First-principles data

| crystal | symmetry | case | theory | remark | E(ε) − E(0) [meV atom⁻¹] | mean in-plane stress σ∥ (positive = tensile) [GPa] |
|---|---|---|---|---|---|---|
| orthorhombic TaMnB2 | Amm2 | +1.5% isotropic strain within the (010) plane | MACE-MPA-0 (machine-learned potential) | doubtful: it relaxed to a cell whose proportions differ from the given one's by over 8% | 5.991 | 6.470 |